DFT results

non-crystalline In–Ga–Zn oxide with [In]:[Ga]:[Zn] = 10:1:1, O atom (bonded to 3 In at 2.10 to 2.11 Å), defect-free, melt-quenched sample 3 | HSE06 on r²SCAN geometries (remark: such values missed their lab check; a learned potential made the glass) | ¹⁷O quadrupole coupling C_Q (eQV_zz/h): -4.99 MHz
GaN (P63mc, #186), Ga-site Fe at an a-type TED, Burgers vector 1/3⟨11-20⟩, line along [0001], glide plane (1-100), core structure: 5/7 ring, one defect per 10.4 Å of line | dielectric-dependent r²SCAN hybrid on r²SCAN geometries (remark: the same calculation in r2SCAN missed its lab check in Si) | defect–dislocation binding energy (>0 attractive), Fermi level 51% up the band gap, core charge +1, bulk charge 0: 0.91 eV
the Σ27 (115)[1-10] symmetric tilt grain boundary in CsCl-type IrAl | PBEsol + Landauer transport (remark: the same calculation in r2SCAN missed its lab check on pure metals' clean boundaries) | RA product: 9.35 fΩ m² | mean electron reflection probability: 75.8 % | Landauer conductance divided by cross-sectional area: 0.08102 ×10¹⁵ S/m²
Al substituting for Ir at the metastable form of the coincidence interface of IrAl(110) with O-terminated α-quartz SiO2(0001), one antisite atom per 1.27 nm², 10:6 coincidence of surface cells, 0° rotation, SiO2 strained by 1.4% and -0.6% | RPBE (remark: not checked against measurements; an idealized interface, with no sites tried inside the SiO2; the partner has distorted; the clean interface may be only metastable) | solute segregation energy to the energetically preferred site from a substitutional site in bulk IrAl (negative if bound): -5.08 eV
fcc Cu(111) / 7 atomic planes of Ta-terminated rock-salt TaN(111) / 4 atomic planes of hcp Ru(0001) / fcc Cu(111) junction, listed from the bottom up, matched at 13:9:12:13 surface cells, strained by up to 1.6%, each crystal's close-packed rows turned from the last one's by 14° then 30° then 16°, the two leads aligned | DFT (PBEsol) (remark: the same calculation in r2SCAN missed its lab check; an idealized interface; a lower structure may exist) | W_ad of the Cu(bottom)/TaN interface: 4.25 J m-2 | work of adhesion (between the TaN and the Ru): 6.08 J/m² | work of adhesion between the Ru and the upper Cu: 3.54 J m-2
an isolated pair of neutral Mn and Se atoms, lowest electronic state found, spin-unrestricted | scalar-relativistic r²SCAN | expectation value of the S² operator with the atoms 0.25 Å apart: 0.76 | expectation value of the S² operator with the atoms 0.3 Å apart: 3.75 | expectation value of the S² operator with the atoms 0.35 Å apart: 0.76 | expectation value of the S² operator with the atoms 0.4 Å apart: 0.76 | expectation value of the S² operator with the atoms 0.45 Å apart: 0.76 | expectation value of the S² operator with the atoms 0.5 Å apart: 0.76
substitutional N at the O site in amorphous Ga2O3, O site, d(Ga–O) = 1.90, 1.90, 1.98 Å in the defect-free cell | DD-PBE0 (remark: a learned potential made the glass; not checked against measurements, and a related check on crystals missed; a single hole may be bound too weakly; one site in one model) | donor ionization energy (0/1+): 2.84 eV | (1−/0) charge transition level below the CBM: 2.09 eV | (0/1+) charge transition level above the VBM: 2.13 eV | acceptor ionization energy (1−/0): 2.88 eV
(010)-oriented monoclinic HfO2 between two (001)-oriented TiN electrodes with O added at an areal density of 3.7 nm⁻², O atom (bonded to 1 Ti at 1.70 Å and 1 Mg at 1.96 Å with an angle of 127°; bonded to the added Mg; 2.0 Å into the monoclinic HfO2(010) from the electrode's outer plane) at Mg on Hf's site (3.2 Å into the monoclinic HfO2(010) from the electrode's outer plane) in a stack | r²SCAN ΔSCF (remark: atoms' shifts narrowly missed their lab check; one small model of the interface; the oxide's binding energies are probably too high) | oxygen 1s photoelectron binding energy E_b below the Fermi level, calibrated to one experimental reference line: 529.40 eV
Mo (110), bare, reaction MoCl5 → MoCl4* + Cl* at a full inhibitor layer of benzotriazole (bound by benzotriazole → C6H5N3*; 2.0 per nm²), surface cell area 1.54 nm², p = 10 Pa | transition-state theory on rev-vdW-DF2//r²SCAN+rVV10 (remark: not checked against measurements; an upper limit; the inhibitors move aside, over an unknown barrier; with estimated vibrations) | log10 of the reaction probability per surface collision at 400 °C: 0.0
SiC (P63mc, #186), B_C at the (4,1) SF on (0001), polytype 4H, Zhdanov numbers along the outward normal of the Si face, net charge -1 | r²SCAN (VASP) (remark: not checked against measurements; uncertain by about 0.005 eV from the potential step across the fault) | energy change on moving the guest from a bulk cubic site on its lower-energy side of the polar fault to the site nearest the fault plane (negative if bound): 0.035 eV | energy change on moving the guest from a bulk cubic site on its lower-energy side of the polar fault to the lowest-energy site near the fault (negative if bound): -0.059 eV
otherwise clean Si(001)-2×1, strained by −1.5% in its plane, reaction H* + H* → H2(g) (recombinative desorption) at neighbouring atoms of two dimers in one row (Si-H and Si-H), 2.29 nm² cell | RPBE//r²SCAN+rVV10 (remark: not checked against measurements; a state with two lone dangling bonds may have a lower, spin-polarized form) | ΔE_rxn (separated products): 1.29 eV | ΔE(ads. products), pre-desorption reaction energy: 1.31 eV | energy cost of desorbing the gaseous product from the surface: -0.02 eV
non-crystalline In–Ga–Zn oxide with [In]:[Ga]:[Zn] = 4:2:3, O atom (neighbours In at 2.11 Å (which has 5 O), In at 2.14 Å (6 O), In at 2.18 Å (5 O); 2.56 Å from the defect) at an O vacancy (charge +2; the missing O was bonded to 1 In, 2 Ga and 1 Zn; nearest metals In at 2.2 Å, Ga at 2.2 Å, Ga at 2.4 Å, Zn at 3.1 Å and Ga at 3.2 Å), 1 eV broadening, energies calibrated against the measured ZnO peak | r²SCAN with half a core hole (remark: not checked against measurements; a learned potential made the glass; the structure isn't a minimum in HSE06) | X-ray absorption cross-section σ at O K-edge peak 1 of 2: 1.36 Mb | oxygen K-edge photoabsorption cross section at peak 2 of 2: 0.99 Mb
aqueous [Cu(NO3)(H2O)3], tetrahedral, singlet, ligand bound by 1 O; ligand, in any protonation state: nitrate | ωB97M-V/SMD//B3LYP-D4 with 12 explicit outer waters | total charge on the outer waters from IAO population analysis: 0.10 e
[Fe(C3H3O4)(H2O)5]2+ in water, octahedral, sextet, ligand bound by 1 carboxyl O, protonated at carboxyl O; ligand, in any protonation state: malonate | ωB97M-V/SMD//B3LYP-D4 with 12 explicit outer waters | total charge on the outer waters from IAO population analysis: 0.78 e
loss of I⁻ from SrI2 on gas-phase electron attachment to leave neutral SrI | PBE0-D3(BJ)//ωB97X-D3(BJ) (remark: not checked against measurements) | thermodynamic energy threshold E_thr at 0 K: 0.65 eV
B2(a) → 2 B(a) on MoSi2(112) (tetragonal, Si termination) | harmonic transition-state theory on r²SCAN+rVV10//rev-vdW-DF2 (remark: the same calculation in rev-vdW-DF2 missed its lab check on barriers; the surface itself rearranges; an adsorbed atom has sunk below the surface; the barrier may be far too high, as the path may not begin at the reactant's lowest pose; only an estimate, as no saddle converged) | log10 of the reverse rate constant in s⁻¹ at 300 °C, per site at unit coverages: 3.7